DFT results

YbCo2Ga2 (#139) by DFT-LDA => DOS near E_F (about ±0.2 eV) 0.508 states/eV per atom
3R-niobium disulphide, +1% uniaxial strain along [11-20] by DFT-LDA (remark: doubtful: the average over energy may be far from the value at the Fermi level itself, and can even change the other way) => DOS near E_F (about ±0.2 eV) 0.894 states/eV per atom
Mg4Pt2GaSn (#187) by DFT-LDA => DOS near E_F (about ±0.2 eV) 0.184 states/eV per atom
Sc5Rh4Cu (#123) by HSE06 hybrid DFT => DOS near E_F (about ±0.2 eV) 0.215 states/eV per atom
NbPt2 (#71) by r²SCAN+rVV10 => DOS near E_F (about ±0.2 eV) 0.513 states/eV per atom, average electron speed at the Fermi level 6.522 10⁵ m/s
Zr8Cr (#139) by HSE06 hybrid DFT => DOS near E_F (about ±0.2 eV) 1.066 states/eV per atom
HfZrI4Cl2 (#5), +2% biaxial strain in the (001) plane, other dimensions held by DFT-LDA (remark: doubtful) => DOS near E_F (about ±0.2 eV) 0.505 states/eV per atom
YB6 (Pm-3m), +2% uniaxial strain along [111] by mBEEF => DOS near E_F (about ±0.2 eV) 0.117 states/eV per atom, strain energy 1.171 meV per atom, σ (uniaxial, tension positive) 1.870 GPa